Computed values

Within r²SCAN, tetragonal Co2ZnGa in I4/mmm, no. 139 is found to have a mean Bader atomic volume of cobalt of 12.0 Å³, a mean Bader atomic volume of zinc of 11.0 Å³ and a mean Bader atomic volume of gallium of 12.0 Å³. Within r²SCAN, La2RhAuZn in P21/m is found to have a mean Bader atomic volume of lanthanum of 23.4 Å³, a mean Bader atomic volume of rhodium of 24.0 Å³, a mean Bader atomic volume of gold of 31.6 Å³ and a mean Bader atomic volume of zinc of 17.7 Å³. monoclinic KLaP2S6 in P21/c, no. 14 was studied in r²SCAN, where its mean Bader atomic volume of potassium equals 21.6 Å³, its mean Bader atomic volume of lanthanum equals 21.1 Å³, its mean Bader atomic volume of phosphorus equals 10.7 Å³ and its mean Bader atomic volume of sulfur equals 30.6 Å³. monoclinic C7H5NSSe in P21/c, no. 14 was studied in r²SCAN+rVV10, where its mean Bader atomic volume of carbon equals 10.6 Å³, its mean Bader atomic volume of hydrogen equals 5.8 Å³, its mean Bader atomic volume of nitrogen equals 13.5 Å³, its mean Bader atomic volume of selenium equals 36.6 Å³ and its mean Bader atomic volume of sulfur equals 24.6 Å³. Within r²SCAN+rVV10, SrNpAs2 in R-3m is found to have a mean Bader atomic volume of strontium of 19.7 Å³, a mean Bader atomic volume of neptunium of 21.8 Å³ and a mean Bader atomic volume of arsenic of 34.8 Å³. orthorhombic Hf4Fe3Ir in Pmmm, no. 47 was studied in r²SCAN, where its mean Bader atomic volume of hafnium equals 13.6 Å³, its mean Bader atomic volume of iron equals 17.0 Å³ and its mean Bader atomic volume of iridium equals 23.1 Å³. CaPb3 in Pm-3m was studied in r²SCAN, where its mean Bader atomic volume of calcium equals 15.7 Å³ and its mean Bader atomic volume of lead equals 34.3 Å³. tetragonal YTaCo in P4/nmm, no. 129 was studied in r²SCAN, where its mean Bader atomic volume of yttrium equals 17.7 Å³, its mean Bader atomic volume of tantalum equals 18.1 Å³ and its mean Bader atomic volume of cobalt equals 23.6 Å³. Ba2Ir3 in Cmce was studied in r²SCAN, where its mean Bader atomic volume of barium equals 25.4 Å³ and its mean Bader atomic volume of iridium equals 24.5 Å³. Within r²SCAN, monoclinic AgPO4 in C2/c, no. 15 is found to have a mean Bader atomic volume of silver of 16.2 Å³, a mean Bader atomic volume of phosphorus of 2.8 Å³ and a mean Bader atomic volume of oxygen of 15.6 Å³. Within r²SCAN, hexagonal Sc2Fe3Si in P63/mmc, no. 194 is found to have a mean Bader atomic volume of scandium of 10.9 Å³, a mean Bader atomic volume of iron of 15.6 Å³ and a mean Bader atomic volume of silicon of 18.4 Å³. tetragonal Ti4NbRh5 in P4/mmm, no. 123 was studied in r²SCAN, where its mean Bader atomic volume of titanium equals 9.4 Å³, its mean Bader atomic volume of niobium equals 14.8 Å³ and its mean Bader atomic volume of rhodium equals 19.4 Å³.